First-principles data

1. SrLaCoH6 [F-43m]: GGA-PBEsol (remark: doubtful) largest spin moment on one atom 0.432 μB
2. KRhF6, (11-20) surface slab, about 8 Å thick: r²SCAN largest spin moment on one atom 1.114 μB
3. Pt2NiCu3, (001) surface slab, about 11 Å thick (on the ordered crystal's own axes), with Co for the outermost Cu: HSE largest spin moment on one atom 2.401 μB
4. BaCuCrTe3 [P2_1/m], (010) facet, 4.2 Å film: r²SCAN+rVV10 largest spin moment on one atom 3.426 μB
5. In2Ge2O7 [Fd-3m], W substituting for Ge, 1 in 8: GGA-PBEsol (remark: doubtful: differences from other cells or methods may come from unequal k-meshes, smearings or other settings) largest spin moment on one atom 0.199 μB
6. MnSn2O2Cl2 [C2/m], isolated sheet, 2 layers: rVV10 (remark: not the ground state) largest spin moment on one atom 4.147 μB
7. Mn3Cu3Se8 [R-3m]: HSE largest spin moment on one atom 3.696 μB
8. Ni4ZnO5 [C2/m]: GGA-PBEsol (remark: not the ground state) largest spin moment on one atom 1.421 μB